According to PBEsol, Hg4AgCuAl2 [R-3m] has a density of 11.39 g/cm³, a mean distance to the nearest neighbour of 2.786 Å, a lattice constant a of 4.569 Å, a lattice constant c of 24.86 Å and a mean distance from the Hg site to its 14 nearest neighbours of 3.100 Å.